β-Si3N4(0001) with 6.0 NH2 and 6.0 NH per nm², band of the C-H stretch of CH3 bonded to N (the 2nd highest in wavenumber of 3 such; 3 modes per cell) at the reacting site after the step N-H* + SiMe2(NMe2)2 → N-SiMe(NMe2)2* + CH4, 1.5 nm² cell by DFT-PBEsol (remark: such values missed their lab check in r2SCAN+rVV10; the product may have lower forms) -> harmonic wavenumber (intensity-weighted mean) 2898 cm-1
[Cu(C$_4$H$_4$O$_6$)(H$_2$O)$_3$] in water, octahedral, doublet, ligand bound by 1 alcohol OH and 2 carboxyl O, protonated at alcohol O and coordinated alcohol O; ligand, in any protonation state: L-tartrate by B3LYP-D4/C-PCM with no outer waters -> bond length from Cu to the ligand's carboxyl O 1.976 Å, bond length from Cu to the ligand's alcohol OH 2.377 Å, shortest bond length from Cu to water 2.042 Å, longest bond length from Cu to water 2.336 Å
gas-phase reaction TiCl3(OSiH3) → TiCl2(OSiH3) + Cl by a collision-limit estimate on PBE0-D3(BJ) (remark: not checked against measurements) -> log10 of an upper bound on the high-pressure rate constant in s⁻¹ (200 °C) -24.1, log10 of an upper bound on the high-pressure rate constant in s⁻¹ (300 °C) -16.7, log10 of an upper bound on the high-pressure rate constant in s⁻¹ (400 °C) -11.6
pristine ruthenium (0001) substrate, C atom (in C5H4; bonded to H and 2 C, and to Ru of the surface; C-C 1.47 to 1.48 Å, C-surface Ru 2.10 Å; one of 2 alike) of the adsorbed product of the step C5H5* → C5H4* + H* (earlier: Cp is adsorbed alone), adsorbed at a surface density of 0.99 × 10¹⁴ per cm² by RPBE ΔSCF on r2SCAN+rVV10 geometries (remark: not checked against measurements; the product may have lower forms) -> core-level C 1s binding-energy shift (relative to C bonded to H and 2 C in gaseous CpH, 1.35 and 1.46 Å from its heavy neighbours, after adding the adsorbate-free surface's work function) -1.69 eV
OH-terminated amorphous SiO$_2$ (4.1 OH nm⁻²), etch step (*O)2SiF2 + Cl2(g) → (*O)SiClF2 + *OCl (Cl2 breaking the Si-O back bond; once the site has reacted with 1 HF), cleavage of the 1.61 Å bond of the Si initially coordinated by F at 1.57 and 1.58 Å and O at 1.61 and 1.61 Å, cell area 1.45 nm² by r2SCAN+rVV10 (remark: one patch of a glass that a learned potential made; one site of one small amorphous model; the surface is metastable, as it has a lower form; charges from the smooth valence density) -> Bader charge of the reacting O atom at the transition state -1.16 e, Bader charge of the reacting Si atom at the transition state 3.20 e
substitutional N at the O site in orthorhombic Hf$_{0.5}$Zr$_{0.5}$O$_2$ between TiN(111) electrodes with an excess of 5.6 O per nm², interface #1, 1.5 Å from the electrode's outermost atomic layer, first shell of 2 Hf and 3 Ti, 6.3×10¹³/cm² by DFT-HSE06 (remark: one site in one model; run without spin) -> number of Bader electrons that the electrode gains from the defect -0.41, Bader charge of the N atom -1.87 e
the gas-phase dissociative ionization e⁻ + SnCl3(OEt) → SnCl2(OEt) + Cl⁺ + 2 e⁻ by PBE0-D3(BJ)//ωB97X-D3(BJ) (remark: not checked against measurements) -> thermochemical threshold energy at 0 K 16.48 eV
bare (001) surface of C54-TiSi$_2$, surface Si atom (bonded to 2 Si and 3 Ti, and to Pt of the adsorbate; 0.2 Å above the adsorbate-free surface's top heavy atom; one of 2 alike) beside intact adsorbed Pt(MeCp)Me3, adsorbed at a surface density of 0.64 × 10¹⁴ per cm² by r2SCAN ΔSCF on r2SCAN+rVV10 geometries (remark: its lab check passed, but had no case like this; the thin slab distorts; the surface is metastable, as it has a lower form; partly dissociated, with a bond stretched by over 18%; at best metastable, as a reacted form is lower) -> core-level Si 2p3/2 binding energy (from the Fermi level, calibrated to one measured line) 99.21 eV, core-level Si 2p3/2 binding-energy shift (relative to the substrate's own line) 0.23 eV, initial-state part of the Si 2p3/2 shift (relative to the substrate's own line) 0.26 eV, final-state (screening) part of the Si 2p3/2 shift (relative to the substrate's own line) -0.03 eV
gas-phase reaction Al(C2H5)2(acac) → Al(CH3C(O)CHC(CH2)O)(C2H5) + C2H6, acac: acetylacetonate by ωB97M-V//PBE0-D3(BJ) (remark: this method missed its lab check on main-group barriers) -> activation enthalpy at 298 K (one step) 223.3 kJ/mol
perovskite CaTiO$_3$ supercell of 8 formula units with 2 O replaced by N and another 1 O removed, lowest-energy configuration found, zero stress, space group P1, pseudocubic axes with a ≤ b ≤ c by DFT (LDA) (remark: the same calculation in PBEsol on the r2SCAN+rVV10 structure missed its lab check) -> optical permittivity along a 6.52, optical permittivity along b 6.23, optical permittivity along c 6.27
pristine rhodium (111) substrate, O atom (bonded to 3 Rh of the surface; one of 2 alike) of the adsorbed product of the step O2 → O* + O* (O2 dissociates at its O-O bond), adsorbed at a surface density of 1.01 × 10¹⁴ per cm² by r2SCAN on r2SCAN+rVV10 geometries (remark: the product may have lower forms) -> Bader charge of O (ground state) -0.75 e, Bader charge of O (with the core hole, counting its charge) -0.61 e, adsorbate's gain of Bader electrons with the core hole (which overstates the charge transfer) 0.87, range of the initial-state O 1s shifts over the like atoms (highest less lowest) 0.05 eV
Si, indium substitutional neighboring a native silicon interstitial, charge 0, spin 1/2, about Cs symmetry, nucleus: Si with 4 Si at 2.36 to 2.37 Å, 4.72 Å from the atom with the most spin by DFT-HSE06 (remark: probably depends on the cell's size; the isotropic part lacks core polarization) -> isotropic ²⁹Si hyperfine coupling a -83.3 MHz, axial ²⁹Si hyperfine coupling b (A∥ = a + 2b) -1.94 MHz
gaseous TiCp(NH2)2, name: diamido(cyclopentadienyl)titanium by B2GP-PLYP-D3(BJ)//ωB97X-D3(BJ) (remark: not checked against measurements) -> vertical ionization energy 6.07 eV, adiabatic ionization energy 6.04 eV, adiabatic electron affinity -0.11 eV, anion vertical detachment energy 0.20 eV
initially bare Cu(111), then modified (added Cl: 1.5 per nm²), recoil ejection of Cl from the surface, kick along the outward normal to the Cl atom, which has 3 Cl-Cu bonds to the surface and is outermost, 0.66 nm² cell at 0 K by r2SCAN molecular dynamics (remark: this method missed its lab check on differences between elements' cohesive energies) -> threshold recoil energy 3.57 eV, ratio of the threshold recoil energy to the frozen-atom removal energy 1.03
a 2-atom Cu cluster on TiN(111), with a full layer of O in the places of the next N, lowest form found, unreacted with the surface by DFT-PBEsol (remark: the same calculation in r2SCAN+rVV10 missed its lab check; an idealized termination) -> binding energy per atom against isolated adatoms (positive if bound) -0.10 eV, energy to detach one atom as an isolated adatom -0.19 eV, energy per atom relative to the bulk metal 2.16 eV, binding energy per atom against free atoms (positive if bound) 1.91 eV
tetragonal PbTiO$_3$(001) thin film (space group P4mm) with copper (001) top and bottom electrodes shorted together, 17 cation planes thick, ending in PbO, fcc Cu strained to fit the film, abrupt single-domain model, at the interface that the polarization points away from by r2SCAN+rVV10 (remark: not checked against measurements; the electrode is strained by up to 8.7%) -> distance from the film's outermost cations to the electrode's first plane 2.44 Å, buckling of the electrode's first plane 0.32 Å, Bader charge of the nearer half of the electrode 2.07 e/nm², mean Bader charge of the film's outermost O -1.22 e, greatest height of the film's O beyond its outermost cations 0.41 Å